Simulation summary

compound	symmetry	case	method	result
MgLu	-	(11-20) slab, around 10 angstroms thick, outermost lutetium swapped out for yttrium	PBEsol	density of states within about 0.2 eV of the Fermi level 1.468 states/eV per atom
rhombohedral GaBP2	R3m, rhombohedral	In dopant on a Ga site, 1 out of 7	LDA	substitution energy 1.36 eV
trigonal HfZr2N3	P-3m1, trigonal	-	PET-OMat-S (machine-learned potential)	volume 12.0 Å³ per atom
Zr2IrAuSn2	R3m	-	MACE-MPA-0 (machine-learned potential)	elastic constant C44 44.01 GPa; Poisson's ratio (Hill average) 0.313; longitudinal speed of sound in a polycrystal 4.207 km/s; transverse speed of sound in a polycrystal 2.194 km/s; elastic Debye temperature 259.1 K